DFT results

When a V_O + NH complex near the a-Al₂O₃/a-SiO₂ interface (1.2 Å into the a-Al₂O₃ from interface 1) is calculated with HISS (remark: one site in one model; a nearby site is lower; a lower state of another sort isn't counted; includes a wider rearrangement of the stack; a lower structure may be missing; the passivant doesn't stay bonded at the defect; not checked against measurements), the binding energy (positive if bound) relative to a free NH radical, charge +2 before and after is 2.07 eV and the NH binding energy E_b (vs. free radical, positive = bound, E_F at a-Al₂O₃ midgap) is 4.85 eV.
When a Se vacancy with added NH near the interface of amorphous HfO2 on monolayer WSe2 (1.6 Å inside the WSe₂ monolayer, measured from interface 1) is calculated with r²SCAN+rVV10 (remark: one site in one model; not checked against measurements), the binding energy (positive if bound) relative to a free NH radical, charge 0 before and after is 6.59 eV, the binding energy (positive if bound) relative to a free NH radical, charge -1 before and after is 5.99 eV, the binding energy (positive if bound) relative to a free NH radical (Fermi level at the VBM of monolayer WSe2) is 6.59 eV and the binding energy (positive if bound) relative to a free NH radical (Fermi level at mid-gap of monolayer WSe2) is 6.59 eV.
We ran HISS on a V_O + NH complex near the a-SiO₂/a-InGaZnO₄ interface (1.6 Å into the a-SiO₂ from interface 1) (remark: one site in one model; a nearby site is lower; a lower state of another sort isn't counted; the passivant doesn't stay bonded at the defect; not checked against measurements) and found that its binding energy (positive if bound) relative to a free NH radical, charge +1 before and after is 5.45 eV.
We ran HSE06 on an O vacancy with added NH near the interface of orthorhombic Hf₀.₅Zr₀.₅O₂(100) on amorphous SiO₂ (in orthorhombic Hf₀.₅Zr₀.₅O₂, 0.3 Å from interface 1) (remark: one site in one model; the passivant doesn't stay bonded at the defect; includes a wider rearrangement of the stack; its depth differs with its charge; not checked against measurements) and found that its binding energy (positive if bound) relative to a free NH radical (Fermi level at the VBM of orthorhombic Hf0.5Zr0.5O2) is 7.92 eV.
When a V_O + NH complex near the a-HfO₂/a-SiO₂ interface (1.2 Å into the a-HfO₂ from interface 1) is calculated with HISS (remark: one site in one model; its depth differs with its charge; not checked against measurements), the binding energy (positive if bound) relative to a free NH radical, charge +1 before and after is 4.22 eV.
We ran r2SCAN on an O vacancy with added NH near the interface of HfO2/SiO2 on Si(001) (interface 1 (upper Si(001) against SiO₂) + 0.1 Å into a-SiO₂) (remark: one site in one model; not checked against measurements) and found that its binding energy (positive if bound) relative to a free NH radical, charge 0 before and after is 5.36 eV, its E_bind (> 0 for bound) with respect to free NH•, E_F at VBM(Si) is 5.36 eV, its E_bind (gas-phase NH radical reference, >0 = bound), E_F at midgap of Si is 5.36 eV and its binding energy (positive if bound) relative to a free NH radical, Fermi level at the CBM of Si is 5.36 eV.
When a V_O + NH complex near the a-HfO₂/a-In₂O₃ interface (2.4 Å into the a-In₂O₃ from interface 1) is calculated with HISS (remark: one site in one model; a lower structure may be missing; the passivant doesn't stay bonded at the defect; the defect moves or rebonds away from this site; includes a wider rearrangement of the stack; not checked against measurements), the E_bind(NH) (relative to the isolated radical, Fermi energy at the VBM of amorphous In₂O₃, positive if exothermic) is 9.07 eV.